Calculated properties

Sm3BiO6 in Ia-3 | r2SCAN meta-GGA | formation enthalpy: -3.10 eV per atom
Hg2Nb2O7 pyrochlore | r²SCAN+rVV10 | magnetization M: 0.00 μB per atom
Y3AlC in Pm-3m | RPA on RPBE's orbitals, for r²SCAN+rVV10's lowest face | surface formation energy calculated within the random-phase approximation (RPA): 1.34 J/m²
(11-20) Sc4TlAl surface in P-6m2 | DFT (PBEsol) | surface energy σ: 1.27 J/m²